DFT results

According to Boltzmann equation in r2SCAN, GaSbO4 [Cmmm] has a wave-like tunneling fraction of the lattice thermal conductivity at 300 K from the Boltzmann transport equation with r2SCAN of 0.69 %, a κL anisotropy (max/min) at 300 K from the r²SCAN phonon BTE of 2.32, a lattice thermal conductivity along the least conductive direction at 300 K (BTE, r2SCAN) of 19.00 W/mK, a mean relative phonon linewidth at 300 K (r2SCAN) of 0.9 % and a Tr(κL)/3 (r2SCAN, T = 300 K) of 33.28 W/mK.
According to Boltzmann equation in r2SCAN, La2Be2SiO7 [P21] has a wave-like tunneling fraction of the lattice thermal conductivity at 300 K from the Boltzmann transport equation with r2SCAN of 11.96 %, a κL anisotropy (max/min) at 300 K from the r²SCAN phonon BTE of 1.22, a r2SCAN phonon thermal conductivity κph in the direction of poorest heat conduction at 300 K of 3.50 W/mK, a mean ratio of phonon line width to phonon frequency at 300 K (DFT-BTE, r2SCAN) of 2.13 % and an average lattice thermal conductivity at 300 K from the Boltzmann transport equation with r2SCAN of 3.89 W/mK.
At the Boltzmann equation in r2SCAN level, Al2Si2O7 [Fdd2] shows a wave-like tunneling fraction of the lattice thermal conductivity at 300 K from the Boltzmann transport equation with r2SCAN of 3.24 %, a κL anisotropy (max/min) at 300 K from the r²SCAN phonon BTE of 1.43, a r2SCAN phonon thermal conductivity κph in the direction of poorest heat conduction at 300 K of 18.2 W/mK, a mean ratio of phonon line width to phonon frequency at 300 K (DFT-BTE, r2SCAN) of 0.82 % and an average lattice thermal conductivity at 300 K from the Boltzmann transport equation with r2SCAN of 21.72 W/mK.
At the Boltzmann equation in r2SCAN+rVV10 level, InGaAsP [R3m] shows a wave-like tunneling fraction of the lattice thermal conductivity at 300 K from the Boltzmann transport equation with r2SCAN of 0.00 %, a κL anisotropy (max/min) at 300 K from the r²SCAN phonon BTE of 1.11, a lattice thermal conductivity along the least conductive direction at 300 K (BTE, r2SCAN) of 20.34 W/mK, a mean ratio of phonon line width to phonon frequency at 300 K (DFT-BTE, r2SCAN) of 1.00 % and an average lattice thermal conductivity at 300 K (r2SCAN+rVV10) of 21.83 W/mK.
At the Boltzmann equation in r2SCAN level, CdZnTeS [Pca21] shows a wave-like tunneling fraction of the lattice thermal conductivity at 300 K from the Boltzmann transport equation with r2SCAN of 2.80 %, a κL anisotropy (max/min) at 300 K from the r²SCAN phonon BTE of 1.26, a lattice thermal conductivity along the least conductive direction at 300 K (BTE, r2SCAN) of 3.02 W/mK, a mean ratio of phonon line width to phonon frequency at 300 K (DFT-BTE, r2SCAN) of 1.66 % and a Tr(κL)/3 (r2SCAN, T = 300 K) of 3.5 W/mK.
According to Boltzmann equation in r2SCAN, La2Hf2O5S2 [I4/mmm] has a wave-like tunneling fraction of the lattice thermal conductivity at 300 K from the Boltzmann transport equation with r2SCAN of 2.64 %, a κL anisotropy (max/min) at 300 K from the r²SCAN phonon BTE of 2.45, a lattice thermal conductivity along the least conductive direction at 300 K (BTE, r2SCAN) of 4.86 W/mK, a mean ratio of phonon line width to phonon frequency at 300 K (DFT-BTE, r2SCAN) of 1.62 % and a Tr(κL)/3 (r2SCAN, T = 300 K) of 9.6 W/mK.
According to Boltzmann equation in r2SCAN, 4H-GaN has a wave-like tunneling fraction of the lattice thermal conductivity at 300 K from the Boltzmann transport equation with r2SCAN of 0.09 %, a κL anisotropy (max/min) at 300 K from the r²SCAN phonon BTE of 1.16, a lattice thermal conductivity along the least conductive direction at 300 K (BTE, r2SCAN) of 158.23 W/mK, a mean ratio of phonon line width to phonon frequency at 300 K (DFT-BTE, r2SCAN) of 0.16 % and a Tr(κL)/3 (r2SCAN, T = 300 K) of 175.1 W/mK. In experiments on GaN (hexagonal, P63mc), the thermal conductivity is 210 W/(m K).
According to Boltzmann equation in r2SCAN+rVV10, TlCu3In6SiTe13 [P1] has a wave-like tunneling fraction of the lattice thermal conductivity at 300 K from the Boltzmann transport equation with r2SCAN of 14.00 %, a κL anisotropy (max/min) at 300 K from the r²SCAN phonon BTE of 1.15, a lattice thermal conductivity along the least conductive direction at 300 K (BTE, r2SCAN) of 0.67 W/mK, a mean ratio of phonon line width to phonon frequency at 300 K (DFT-BTE, r2SCAN) of 2.30 % and an average lattice thermal conductivity at 300 K (r2SCAN+rVV10) of 0.71 W/mK.
At the Boltzmann equation in r2SCAN+rVV10 level, 2H-WTe2 [P63/mmc] shows a wave-like tunneling fraction of the lattice thermal conductivity at 300 K from the Boltzmann transport equation with r2SCAN of 0.15 %, a κL anisotropy (max/min) at 300 K from the r²SCAN phonon BTE of 11.08, a lattice thermal conductivity along the least conductive direction at 300 K (BTE, r2SCAN) of 2.36 W/mK, a mean ratio of phonon line width to phonon frequency at 300 K (DFT-BTE, r2SCAN) of 0.33 % and an average lattice thermal conductivity at 300 K (r2SCAN, dispersion-corrected for layered and chain structures) of 18.2 W/mK.
According to Boltzmann equation in r2SCAN+rVV10, CdGa2SnP4 [Pc] has a wave-like tunneling fraction of the lattice thermal conductivity at 300 K from the Boltzmann transport equation with r2SCAN of 0.31 %, a κL anisotropy (max/min) at 300 K from the r²SCAN phonon BTE of 1.16, a lattice thermal conductivity along the least conductive direction at 300 K (BTE, r2SCAN) of 21.97 W/mK, a mean ratio of phonon line width to phonon frequency at 300 K (DFT-BTE, r2SCAN) of 0.38 % and an average lattice thermal conductivity at 300 K (r2SCAN+rVV10) of 23.4 W/mK.
According to Boltzmann equation in r2SCAN, YZr2Co2NiSb3 [P3m1] has a wave-like tunneling fraction of the lattice thermal conductivity at 300 K from the Boltzmann transport equation with r2SCAN of 4.56 %, a κL anisotropy (max/min) at 300 K from the r²SCAN phonon BTE of 1.30, a lattice thermal conductivity along the least conductive direction at 300 K (BTE, r2SCAN) of 8.38 W/mK, a mean ratio of phonon line width to phonon frequency at 300 K (DFT-BTE, r2SCAN) of 0.53 % and a Tr(κL)/3 (r2SCAN, T = 300 K) of 10.1 W/mK.
According to Boltzmann equation in r2SCAN+rVV10, CsNaSn2Sb2 [R3m] has a wave-like tunneling fraction of the lattice thermal conductivity at 300 K from the Boltzmann transport equation with r2SCAN of 6.49 %, a κL anisotropy (max/min) at 300 K from the r²SCAN phonon BTE of 1.69, a lattice thermal conductivity along the least conductive direction at 300 K (BTE, r2SCAN) of 0.72 W/mK, a mean ratio of phonon line width to phonon frequency at 300 K (DFT-BTE, r2SCAN) of 3.45 % and an average lattice thermal conductivity at 300 K from the Boltzmann transport equation with r2SCAN of 1.05 W/mK.
According to Boltzmann equation in r2SCAN, 2H-SiC [P63mc] has a wave-like tunneling fraction of the lattice thermal conductivity at 300 K from the Boltzmann transport equation with r2SCAN of 0.00 %, a κL anisotropy (max/min) at 300 K from the r²SCAN phonon BTE of 1.17, a lattice thermal conductivity along the least conductive direction at 300 K (BTE, r2SCAN) of 428.96 W/mK, a mean ratio of phonon line width to phonon frequency at 300 K (DFT-BTE, r2SCAN) of 0.10 %, an average lattice thermal conductivity at 300 K from the Boltzmann transport equation with r2SCAN of 477.36 W/mK and an average lattice thermal conductivity at 300 K for a grain size of 20 nm (r2SCAN) of 34.3 W/mK. As measured, SiC (hexagonal (4H/6H)) has a thermal conductivity of 500 W/(m K).
At the Boltzmann equation in r2SCAN+rVV10 level, HgZn2Be7Te10 [C2] shows a wave-like tunneling fraction of the lattice thermal conductivity at 300 K from the Boltzmann transport equation with r2SCAN of 2.74 %, a maximum-to-minimum directional phonon thermal conductivity ratio at 300 K from vdW-corrected r²SCAN of 1.7, a smallest principal value of the lattice thermal conductivity tensor at 300 K from r²SCAN with van der Waals interactions of 3.88 W/mK and an average lattice thermal conductivity at 300 K from the Boltzmann transport equation with r2SCAN of 5.47 W/mK.
At the Boltzmann equation in r2SCAN level, GaAl3As4 [P3m1] shows a wave-like tunneling fraction of the lattice thermal conductivity at 300 K from the Boltzmann transport equation with r2SCAN of 0.00 %, a κL anisotropy (max/min) at 300 K from the r²SCAN phonon BTE of 1.49, a lattice thermal conductivity along the least conductive direction at 300 K (BTE, r2SCAN) of 35.69 W/mK, a mean ratio of phonon line width to phonon frequency at 300 K (DFT-BTE, r2SCAN) of 0.30 % and a Tr(κL)/3 (r2SCAN, T = 300 K) of 47.4 W/mK.
At the Boltzmann equation in r2SCAN level, ZnAs2 [P21/c] shows a wave-like tunneling fraction of the lattice thermal conductivity at 300 K from the Boltzmann transport equation with r2SCAN of 1.98 %, a κL anisotropy (max/min) at 300 K from the r²SCAN phonon BTE of 1.31, a lattice thermal conductivity along the least conductive direction at 300 K (BTE, r2SCAN) of 9.36 W/mK, a mean ratio of phonon line width to phonon frequency at 300 K (DFT-BTE, r2SCAN) of 1.04 % and an average lattice thermal conductivity at 300 K from the Boltzmann transport equation with r2SCAN of 10.42 W/mK.